With HSE06-D3//r²SCAN+rVV10, we obtain for Cl adatom on clean NiO(100) (areal density of adsorbates: 0.73 nm⁻²) (remark: not checked against measurements; no Hubbard U) an electronic adsorption energy ΔE_ads, exothermic negative of -1.59 eV and a ΔE_ads relative to ½ Cl2(g) of -0.28 eV.
Calculations on the removal of one surface atom as SiH2(g) on H-covered Si(100) at 3.4 H atoms/nm², starting from the clean p(2×2) buckled-dimer surface (surface unit cell of 1.18 nm²) with HSE06//r²SCAN+rVV10 (remark: not checked against measurements; an upper bound) yield a lowest removal energy found among the sites, with any ligands supplied by the surface of 6.48 eV.
Calculations on an In atom (neighbours O at 2.12, 2.17, 2.19 and 2.22 Å; H at 1.83 Å; nearest metal In at 3.13 Å; 1.83 Å from the defect) at an O vacancy holding one H (charge +1; as H on metal; the missing O was bonded to 3 In; nearest metals In at 2.1 Å, In at 2.3 Å, In at 3.1 Å, In at 3.7 Å and In at 3.9 Å) in amorphous In2O3 with r2SCAN meta-GGA (remark: not checked against measurements; a learned potential made the glass; includes a lasting rearrangement of the glass; without the cell's charged background, about 0.2 eV higher per unit of positive charge; with the core hole its sign may differ) yield an In 1s BE shift (initial state only) vs. mean In BE of the defect-free film of 0.72 eV and an initial-state In 1s core-level binding energy shift relative to the same atom in the defect-free structure of 0.33 eV.
With transition-state theory on ωB97M-V//r²SCAN+rVV10, we obtain for the reaction HfCl4 → HfCl3* + Cl* on bare amorphous Al2O3 (1.11 nm² cell, gas at 10 Pa) (remark: r2SCAN+rVV10 missed its lab check on sticking probabilities; one patch of a glass that a learned potential made; the product can fall back, so it assumes a further step that takes 1 s) a log10 of the net turnover frequency in s⁻¹ at 150 °C, neglecting competing reactions of 2.2, a log10 of the net turnover frequency in s⁻¹ at 250 °C, neglecting competing reactions of 1.8, a log10 of the net turnover frequency in s⁻¹ at 350 °C, neglecting competing reactions of 1.6 and a log10 of the net turnover frequency in s⁻¹ at 450 °C, neglecting competing reactions of 1.4.
With transition-state theory on r²SCAN+rVV10, we obtain for the reaction Ru(dmbd)(CO)3 → Ru(dmbd)(CO)2* + CO (Ru(dmbd)(CO)3 = tricarbonyl(2,3-dimethylbutadiene)ruthenium) on amorphous WO3 with 4.1 OH per nm² (a model of tungsten's native oxide) (1.46 nm² cell, gas at 10 Pa) (remark: this method missed its lab check on sticking probabilities; a lower path may exist; one patch of a glass that a learned potential made) a log10 of the net turnover frequency in s⁻¹ at 150 °C, neglecting competing reactions of -10.8, a log10 of the net turnover frequency in s⁻¹ at 250 °C, neglecting competing reactions of -8.9, a log10 of the net turnover frequency in s⁻¹ at 350 °C, neglecting competing reactions of -7.6 and a log10 of the net turnover frequency in s⁻¹ at 450 °C, neglecting competing reactions of -6.6.
Calculations on an isolated neutral Cr–Hf atom pair (most stable electronic state found, plus sign indicates excess positive charge on the Hf side) with scalar-relativistic r²SCAN yield a dipole moment with the atoms 0.7 Å apart of -2.46 D, a dipole moment with the atoms 0.8 Å apart of -1.06 D, a dipole moment with the atoms 0.9 Å apart of -0.72 D, a dipole moment with the atoms 1 Å apart of -0.62 D, a dipole moment with the atoms 1.1 Å apart of -0.49 D and a dipole moment with the atoms 1.2 Å apart of -0.29 D.
With LAK on r²SCAN geometries, we obtain for 4H-SiC (space group P6₃mc) with 1.56% of the Si atoms replaced by N (7.6×10²⁰ cm⁻³) (charge-neutral periodic doping, quasicubic site bonded to 4 carbon atoms, cell fixed to the undoped r2SCAN lattice, dopant site symmetry m, no spin-orbit interaction) (remark: not checked against measurements; another form is close in energy, and other methods may prefer it; the valence band edge is ill-defined) a computed mean energy of the minority-spin N p level in the gap (above the valence band edge) of 2.33 eV, a computed bottom of the minority-spin N p level in the gap (above the valence band edge) of 2.17 eV, a computed top of the minority-spin N p level in the gap (above the valence band edge) of 2.42 eV, a filling of the minority-spin N p level in the gap of 0.0 % and a share on N of the minority-spin N p level in the gap of 27 %.
Calculations on CHOH* → COH* + H* on Ir(111) with rev-vdW-DF2 yield a d(C–H) at the transition state for the bond being cleaved of 1.19 angstrom, an absolute value of the transition-state imaginary frequency, frozen slab of 71 1/cm, a Bader charge on the adsorbate in the transition state (net) of -0.14 e and an E_ZPE(TS) − E_ZPE(IS) of -0.08 eV.
Calculations on the reaction [C6H6N]* + MoCl5 → Cl* + [C6H6N]MoCl4 at a full inhibitor layer of aniline (bound by aniline + OH* → C6H6N* + H2O; 4.2 per nm²) on non-crystalline HfO2 with 6.7 surface OH groups per square nanometer (10 Pa gas pressure, 1.19 nm² cell) with transition-state theory on HSE06-D3(BJ)//r²SCAN+rVV10 (remark: not checked against measurements; from a constrained structure, not a true saddle; one patch of a glass that a learned potential made; the adsorbed precursor is ionized, so this holds only at about one per cell; the separated products may be too high; with estimated vibrations) yield a log10 of the net turnover frequency in s⁻¹ at 250 °C, neglecting competing reactions of 0.0, a log10 of the net turnover frequency in s⁻¹ at 400 °C, neglecting competing reactions of -0.4 and a log10 of the net turnover frequency in s⁻¹ at 550 °C, neglecting competing reactions of -0.6.
With rev-vdW-DF2, we obtain for BMe3 adsorbed on bare NiAl(110) (not dissociated, surface concentration 1.08E14 cm-2) (remark: the same calculation in r2SCAN+rVV10 missed its lab check) an electronic adsorption energy ΔE_ads, exothermic negative of -0.34 eV.
Calculations on the reaction Mo(CO)6 → Mo(CO)5* + CO on TiN(111) + 1 ML O (next-layer N sites) + 1/3 ML H (on O) (0.93 nm² surface unit cell) with RPBE//r²SCAN+rVV10 (remark: not checked against measurements) yield an adsorbed-product state energy with respect to the isolated reactants of 1.57 eV, a ΔE_rxn (separated reactants → separated products) of 1.53 eV and a byproduct desorption energy, E_des of -0.04 eV.
Calculations on a single tungsten adatom on Ru(0001) whose surface layer is a quarter Al with DFT (PBEsol) (remark: the added element's arrangement is assumed) yield a distance to the closest Ru atom at the energetically most favorable site of 2.33 angstrom, an adatom height at the lowest-energy site, relative to the outermost atom of the clean surface of 1.51 angstrom, a Bader charge in the ground-state adsorption site of 0.44 e and a Hirshfeld spin moment (absolute value) of the adsorbed atom at its global-minimum adsorption site of 0.00 μ_B.